HSE06@PBE run on GeBiSbTe4, 2D slab finished: calculated band gap = 0.75 eV